With HSE06, we obtain for the orthorhombic BiCaLi(100) surface in Pnma (thickness t = 11.5 Å) (remark: doubtful: the cell's symmetry or starting geometry may have kept it from a lower structure) an electron affinity (EA) of 2.8 eV. With r²SCAN, we obtain for the monoclinic PbLiCsSe₂(100) surface in C2/m (thickness t = 7.6 Å) an electron affinity (EA) of 2.3 eV. With HSE06, we obtain for the (100) surface of SrGaAlSe4 in P4/nbm (3.8 Å film) an electron affinity (EA) of 3.0 eV. Calculations on an atomically thin sheet of monoclinic CuGeO₃ in C2/m (layer count 2) with r2SCAN+D3(BJ) (remark: not the ground state) yield an electron affinity (EA) of 5.7 eV. With r²SCAN, we obtain for a neutral vacancy on the O sublattice in a sheet of CuAsO₂ (calculated in a cell of 32 atoms) (remark: doubtful) an electron affinity (EA) of 2.6 eV. Calculations on the (11-20) surface of Cd2SnS2Se in P3m1 (9.9 Å film) with r2SCAN+D3(BJ) yield an electron affinity (EA) of 4.2 eV. Calculations on the orthorhombic Al₄GaP₄As(100) surface in Imm2 (thickness t = 5.8 Å) with HSE06 yield an electron affinity (EA) of 4.9 eV. With r²SCAN, we obtain for the (010) surface of roterbärite (BiPdCuSe₃) (thickness t = 11.9 Å) an electron affinity (EA) of 4.9 eV. Calculations on the trigonal LaLi₂NaP₂(101̄0) surface in P3̄m1 (thickness t = 11.1 Å) with HSE06 yield an electron affinity (EA) of 3.1 eV. With HLE17, we obtain for the (11-20) surface of RbAlPH in P63mc (9.9 Å film) an electron affinity (EA) of 1.9 eV. Calculations on the (110) surface of half-Heusler ScNiBi in F-43m (4.4 Å film) with r²SCAN yield an electron affinity (EA) of 3.4 eV. Calculations on the rhombohedral ordered Mg₀.₂Cd₀.₈Te(112̄0) surface in R3m (thickness t = 6.9 Å) with r²SCAN yield an electron affinity (EA) of 3.5 eV. Calculations on the rhombohedral ZnCd₂BeS₄(112̄0) surface in R3m (thickness t = 9.6 Å) with r²SCAN yield an electron affinity (EA) of 3.8 eV. With r²SCAN, we obtain for the tetragonal CuRbCl₃(100) surface in I4/mmm (thickness t = 6.8 Å) an electron affinity (EA) of 5.9 eV. Calculations on the hexagonal YKO₂(112̄0) surface in P6₃/mmc (thickness t = 3.4 Å) with HSE06 yield an electron affinity (EA) of 1.1 eV. With rVV10, we obtain for an atomically thin sheet of monoclinic SnZrS₄ in C2/m (layer count 2) an electron affinity (EA) of 5.6 eV. Calculations on the tetragonal ordered In₀.₈Al₀.₂As(100) surface in I4̄ (thickness t = 14.2 Å) with BEEF-vdW yield an electron affinity (EA) of 3.9 eV. With PBEsol, we obtain for the orthorhombic BiSrLi(100) surface in Pnma (thickness t = 4.0 Å) an electron affinity (EA) of 1.9 eV. Calculations on the monoclinic TlMgCsTe₂(010) surface in C2/m (thickness t = 7.0 Å) with r²SCAN yield an electron affinity (EA) of 2.2 eV. Calculations on an atomically thin sheet of Sn₃TeSeS₄ with PBEsol+D3(BJ) (remark: doubtful) yield an electron affinity (EA) of 5.0 eV. With WC, we obtain for the (0001) surface of Ba3CrN3 in P63/m (10.8 Å film) an electron affinity (EA) of 0.8 eV. With HSE06, we obtain for the monoclinic NaHClBr(010) surface in Cm (thickness t = 8.8 Å) an electron affinity (EA) of 1.9 eV. Calculations on the rhombohedral Lu₂O₃(0001) surface in R3̄c (thickness t = 9.8 Å) with HSE06 yield an electron affinity (EA) of 1.0 eV. Measurements on Lu2O3 (Ia-3) find an electron affinity of 2 eV. With r²SCAN, we obtain for the (001) surface of BaSe3 in Cmcm (5.8 Å film) an electron affinity (EA) of 3.9 eV. Calculations on the tetragonal Zn₄O₃S(100) surface in I4̄2m (thickness t = 11.9 Å) with PBEsol yield an electron affinity (EA) of 4.6 eV. With HSE06+D3, we obtain for a sheet of HgTeSe2 in C2/m (2 layers) an electron affinity (EA) of 4.0 eV. Calculations on the tetragonal In₂ZnGeN₄(100) surface in I4̄2m (thickness t = 4.8 Å) with HISS yield an electron affinity (EA) of 6.3 eV. Calculations on the (100) surface of CdZn4Se4Te in I-4m2 (4.1 Å film) with r²SCAN yield an electron affinity (EA) of 3.4 eV. With SOGGA, we obtain for the (100) surface of Ga5PAs2Sb2 in I-4m2 (4.1 Å film) an electron affinity (EA) of 3.9 eV. Calculations on the (010) surface of CuInS2 in Pna21 (3.9 Å film) with r2SCAN+D3(BJ) yield an electron affinity (EA) of 3.9 eV. Experimentally, CuInS2 (chalcopyrite, I-42d) has an electron affinity of 4.04 eV. Calculations on an atomically thin sheet of orthorhombic ordered GaSe₀.₅S₀.₅ in Pmn2₁ (layer count 2) with sX-LDA yield an electron affinity (EA) of 4.0 eV. With LDA, we obtain for an atomically thin sheet of trigonal Sn₂TiS₆ in P3̄1m (layer count 2) an electron affinity (EA) of 6.4 eV.